Computed values

gaseous RuH(N(SiH3)2)(chd)(CO)2, chd: 1,3-cyclohexadiene
functional: ωB97X-D3(BJ)
remark: a species has a lower, rearranged form
dipole moment: 3.64 D

gaseous BiBr3, from the crystal with space group C2/m, 2 formula units per primitive cell
functional: rev-vdW-DF2
dipole moment: 3.18 D
lowest harmonic wavenumber: 60 cm-1

pair of neutral Lu and Re atoms in vacuum, lowest electronic state found, positive when Re carries the partial positive charge
functional: scalar-relativistic r²SCAN
dipole moment (1.5 Å apart): -1.45 D
dipole moment (1.6 Å apart): -2.00 D
dipole moment (1.8 Å apart): -3.10 D
dipole moment (2 Å apart): -2.26 D
dipole moment (2.2 Å apart): -1.38 D

gaseous NiCpF
functional: ωB97X-D3(BJ)
dipole moment: 3.84 D

gaseous Hf(C9H20N3)2Cl2 (C9H20N3 has SMILES CCN=C([N-]C(C)(C)C)N(C)C), from the crystal with space group P21/c, 4 formula units per primitive cell, hypothetical packing copied from the Zr analogue, an ordered model of a disordered crystal
functional: rev-vdW-DF2
dipole moment: 7.37 D
mean Hf-Cl bond length: 2.410 Å
mean Hf-N bond length: 2.208 Å

gaseous ZnC8H24N2SSi2, the monomer of Zn2(C7H21N2SSi2)2(Me)2 (C7H21N2SSi2 has SMILES C[S+]([N-][Si](C)(C)C)[N-][Si](C)(C)C), from the crystal with space group P21/c, 4 formula units per primitive cell
functional: rev-vdW-DF2
dipole moment: 2.01 D

gaseous triplet Cu(SiH2Cl)(hfac)Cl, hfac: hexafluoroacetylacetonate
functional: ωB97X-D3(BJ)
remark: a species has a lower, rearranged form; a species is a high-lying triplet, not what would really form
dipole moment: 1.87 D

gaseous TaBr4F
functional: ωB97X-D3(BJ)
dipole moment: 0.15 D

gaseous Nb2(C3H9NSi)2(NMe2)6 (C3H9NSi has SMILES C[Si](C)(C)[N-2]), from the crystal with space group P-1, 6 formula units per primitive cell, hypothetical packing copied from the Ta analogue
functional: rev-vdW-DF2
dipole moment: 1.12 D
mean Nb-N bond length: 2.044 Å
mean bridged Nb-Nb distance: 3.171 Å

gaseous Pt(CO)3(py), name: tricarbonyl(pyridine)platinum
functional: ωB97M-V without VV10//ωB97X-D3(BJ)
dipole moment: 5.84 D

gaseous W(CO)5(PMe3), name: pentacarbonyl(trimethylphosphine)tungsten
functional: ωB97M-V without VV10//ωB97X-D3(BJ)
dipole moment: 5.42 D

gaseous Cr(C16H22Si2) (C16H22Si2 has SMILES C[Si](C)(c1ccccc1)[Si](C)(C)c1ccccc1), from the crystal with space group Pnma, 4 formula units per primitive cell
functional: rev-vdW-DF2
dipole moment: 0.39 D
mean Cr-C bond length: 2.136 Å

gaseous Dy(C9H19O4Si2)3(py) (C9H19O4Si2 has SMILES C[Si](C)(C)OC(=O)C=C([O-])O[Si](C)(C)C), from the crystal with space group C2/c, 4 formula units per primitive cell
functional: rev-vdW-DF2
dipole moment: 5.71 D
mean Dy-O bond length: 2.284 Å
mean Dy-N bond length: 2.549 Å

gaseous RuH4(O)
functional: ωB97X-D3(BJ)
dipole moment: 1.12 D

gaseous Mo(NH2)2Cl2
functional: ωB97X-D3(BJ)
dipole moment: 4.30 D

gaseous Eu(diglyme)(hfac)3, of the crystal in space group P21/c, Z = 4 (primitive cell), ordered model of a disordered structure
functional: rev-vdW-DF2
dipole moment: 8.66 D
mean Eu-O bond length: 2.444 Å

gaseous RhO(hfac)(CO), hfac: hexafluoroacetylacetonate
functional: ωB97X-D3(BJ)
dipole moment: 1.78 D

gaseous Mo(OOH)I3
functional: ωB97X-D3(BJ)
dipole moment: 2.38 D

gaseous MoO(N(CH3)2)(SiH3O)Br2
functional: ωB97X-D3(BJ)
dipole moment: 4.70 D

gaseous NiHCl2I
functional: ωB97X-D3(BJ)
remark: spin-contaminated; a species has a lower, rearranged form
dipole moment: 0.80 D

gaseous Nb(N(CH3)2)4(NH2NH)
functional: ωB97X-D3(BJ)
dipole moment: 2.14 D

gaseous OsO3(NH2NH)(OH)
functional: ωB97X-D3(BJ)
remark: a species has a lower, rearranged form
dipole moment: 1.76 D

gaseous Cd(C6H10NS2)2(py) (C6H10NS2 has SMILES S=C([S-])N1CCCCC1), from the crystal with space group P21/c, 4 formula units per primitive cell
functional: rev-vdW-DF2
dipole moment: 2.59 D
mean Cd-S bond length: 2.635 Å
mean Cd-N bond length: 2.377 Å

gaseous NiMe2(cod), name: (1,5-cyclooctadiene)dimethylnickel
functional: ωB97M-V without VV10//ωB97X-D3(BJ)
dipole moment: 4.39 D